Simulation summary

gaseous RuBr2(CO)2⁻, doublet, anion of: dibromodicarbonylruthenium by ωB97X-D3(BJ) -> E_ZPE 0.504 eV, lowest harmonic frequency 32 1/cm, ω_max (harmonic) 2110 1/cm
gaseous Rh(CNMe)⁺, triplet, cation of: (methyl isocyanide)rhodium by ωB97X-D3(BJ) -> E_ZPE 1.298 eV, lowest harmonic frequency 146 1/cm, ω_max (harmonic) 3197 1/cm